{"compound": "alpha-Ga2O3", "space_group": "R-3c", "system": "P on O's site, charge -1, no free-carrier scattering, 1e20 defects/cm³, averaged over directions", "method": "HSE06 (partly with r2SCAN force constants) + T-matrix and Boltzmann transport", "remark": "the same calculation in r2SCAN missed its lab check on dopants that give free carriers", "lattice thermal conductivity at 300 K (with only the defect's mass change) [W/(m K)]": 14.7}
{"compound": "the gas-phase reaction Zr(NiPr2)4 → ZrH(NiPr2)3 + iPrN=CMe2", "method": "PBE0-D3(BJ)", "remark": "not checked against measurements", "reaction enthalpy at 298 K [kJ/mol]": 132.6, "reaction entropy at 298 K and 1 bar [J/(mol K)]": 232}
{"compound": "MoCl5 + HI → MoCl4I + HCl (gas-phase protonolysis)", "method": "ωB97X-D3(BJ)", "Mo-I distance (new bond in the first product) [Å]": 2.54, "Mo-I Mayer bond order (new bond in the first product)": 1.31, "Hirshfeld charge on the Mo in the first product [e]": 0.59, "H-Cl distance (new bond in the second product) [Å]": 1.28, "H-Cl Mayer bond order (new bond in the second product)": 0.99}
{"compound": "bare W(110) surface", "system": "methoxo(methyl)bis(methylcyclopentadienyl)hafnium adsorbed on a full inhibitor layer of pyridine (bound by pyridine → C5H4N* + ½ H2; 4.7 per nm²), supercell area of 1.48 nm²", "method": "optB88-vdW//r2SCAN+rVV10", "remark": "not checked against measurements", "molecular adsorption energy (negative if bound) [eV]": -0.88}